Simulation summary

orthorhombic Pd3In [#59], mercury atom occupying an indium lattice site, 1-in-8 replacement
functional: r2SCAN-L
average DOS within approximately ±0.4 eV of the Fermi level: 0.523 states/eV per atom

MgLaY [I4mm], (100) surface, 9.4 Å film
functional: PET-MAD-S 1.6 (machine-learned potential)
surface energy σ: 0.91 J/m2

rhombohedral PtAgCu5Al(11-20) surface [#160], thickness t = 10.4 Å
functional: DFT-r2SCAN
surface energy σ: 1.41 J/m2

delta′-Ti2N, gold atom occupying a titanium lattice site, 1-in-20 replacement
functional: optB88-vdW
average DOS within approximately ±0.4 eV of the Fermi level: 0.571 states/eV per atom

monoclinic Ta2Ti6Si5Ge3 [#6]
functional: OFR2
average DOS within approximately ±0.4 eV of the Fermi level: 0.574 states/eV per atom

orthorhombic Au2Sn2Sb(010) surface [#36], thickness t = 18.8 Å
functional: HSE12s
average DOS within approximately ±0.2 eV of the Fermi level: 0.386 states/eV per atom

trigonal CaMg5As4(11-20) surface [#164], thickness t = 6.4 Å
functional: DFT-PBEsol
IP: 4.55 eV

monoclinic HfNbCoSi2(010) surface [#12], thickness t = 3.8 Å
functional: r2SCAN+rVV10
average DOS within approximately ±0.2 eV of the Fermi level: 0.859 states/eV per atom